According to r²SCAN+rVV10, carbon ditelluride in Cmce (at p = 2 GPa) has an average volume per atom of 28.1 Å3/atom.

At the PET-OMat-S (machine-learned potential) level, Pu2Pt2In in P4/mbm (remark: not the ground state) shows an average volume per atom of 22.6 Å3/atom.

According to r2SCAN meta-GGA, FePd4Ni4 in C2/m (+2% biaxial strain in the (100) plane) has an average volume per atom of 13.1 Å3/atom.

At the PET-OMat-S (machine-learned potential) level, Cu2HgSnSeTe3 in Ama2 shows an average volume per atom of 29.7 Å3/atom.